Simulation summary

We ran r²SCAN with half a core hole on an O atom (neighbours Ga at 1.91 Å (which has 4 O), Zn at 1.97 Å (4 O), Zn at 2.03 Å (4 O), Zn at 2.03 Å (4 O)) in gallium zinc oxide (amorphous, 1 Ga per 5 Zn) (non-defective cell, melt-quench realization 1, spectrum broadened by 1 eV, photon energies calibrated using the experimental ZnO peak) (remark: not checked against measurements; a learned potential made the glass) and found that its peak cross-section of the O K-edge absorption (the only peak) is 1.72 Mb.

We ran DD-RSH-CAM on interstitial Mo in orthorhombic Sb2Se3 in Pnma (remark: a lower state may be missing; less sure for a partly filled d or f shell; a charge may not be stable; this method missed its lab check) and found that its transition level above valence band (-2/-3) is 1.31 eV, its transition level below conduction band (-2/-3) is 0.06 eV, its transition level above valence band (-3/-4) is 1.31 eV and its transition level below conduction band (-3/-4) is 0.06 eV.